Cr4 Ga1 Ni1 S8 (I4̄m2) was studied in r2SCAN+rVV10 (remark: doubtful: the run may have ended in a false, metastable or unconverged electronic or spin state), where its DOS within ~0.4 eV of EF equals 0.250 states/eV per atom and its spin polarization near the Fermi level equals -81.09 %.

A freestanding sheet of O3 Sn1 Zr1 (R3̄) (1 layer) was studied in hybrid DFT (HSE06), where its theoretical band-gap energy equals 4.15 eV.